Calculated properties

Compound, Space group, System, Functional, Result
ordered Mg0.2Hg0.4Zn0.4Te, R3m, "29% unlike-species pairs, R3m ordering", PET-OMat-S (machine-learned potential), volume per atom 33.4 A^3/atom
Ca1 H2 S2, P-3m1, -, HISS, theoretical Eg 5.07 eV
PbIn2O4, Fd-3m, -, MACE-MPA-0 (machine-learned potential), polycrystalline longitudinal elastic wave velocity vl 4.206 km/s; transverse acoustic velocity vT in polycrystalline form 1.636 km/s; ΘD (elastic) 219.0 K
Cs2CdSe2 (cesium cadmium selenide), Ibam, -, HSE06 hybrid DFT, theoretical lowest direct bandgap 2.877 eV